Calculated properties

clean GaAs(110) surface, reaction GaCl3(g) → GaCl2* + Cl* (dissociative adsorption; GaCl2 goes to the As atom and Cl to the Ga atom) at two bonded surface atoms (bare Ga and bare As), 1.35 nm² surface cell; r2SCAN+rVV10; TS distance between the Ga and As atoms that become bonded: 2.35 Å; TS distance between the Cl and Ga atoms that become bonded: 2.24 Å; d(Ga–Cl) at the TS (bond cleaved): 3.15 Å; lower bound on the TS imaginary frequency: 64 1/cm